Computed values

We ran mTASK on hexagonal ScNaTe2 (#194) and found that its mean electron mass is 0.62 electron masses.

When CH4N2S (P21212) is calculated with HSE06+D3(BJ), the mean electron mass is 1.17 electron masses.

We ran AM05 on tetragonal BiAsO4 (#141) and found that its mean electron mass is 1.64 electron masses.

We ran vdW-DF-cx on anti-Ruddlesden–Popper Ca4As2O (#139) and found that its mean electron mass is 0.26 electron masses.

When ScGe2SbTe5 (P3m1) (at 2 GPa) is calculated with TASK (remark: doubtful: the gap is so narrow that the bands may be inverted), the mean electron mass is 0.08 electron masses.

When InSiO3 (P-31m) (on the lattice of InGeO3) is calculated with DFT-HSE06, the mean electron mass is 0.29 electron masses.

We ran r²SCAN+D3(BJ) on ScSbSe3 (P21/m) (-0.8% biaxial strain in the (001) plane) and found that its mean electron mass is 0.70 electron masses.

We ran DFT-PBEsol on hexagonal LaSH (#187) and found that its mean electron mass is 0.37 electron masses.

We ran GLLB-SC on a nanosheet of SnS2 (-1.2% biaxial strain in its plane) and found that its mean electron mass is 0.39 electron masses.

When C28H12F4N4O2S2 (P-1) (at 1 GPa) is calculated with rVV10 (remark: doubtful: the gap is so narrow that the bands may be inverted), the mean electron mass is 1.55 electron masses.

When tetragonal HfZnCu2S4 (#111) is calculated with DFT-PBEsol, the mean electron mass is 0.53 electron masses.

When orthorhombic ordered Zn0.5Cd0.5S0.25Se0.5Te0.25 (#38) is calculated with DFT-HSE06, the mean electron mass is 0.14 electron masses.

We ran DFT-HSE06 on Na2CN2 (C2/m) and found that its mean electron mass is 0.64 electron masses.

When Sc2NbVO8 (I-4m2) is calculated with AK13, the mean electron mass is 1.49 electron masses.

We ran r²SCAN+D3(BJ) on monoclinic C10H8BrN3O2 (#11) (remark: doubtful) and found that its mean electron mass is 8.69 electron masses.

When C20Br14N4 (P-1) (at 3 GPa) is calculated with rVV10, the mean electron mass is 1.45 electron masses.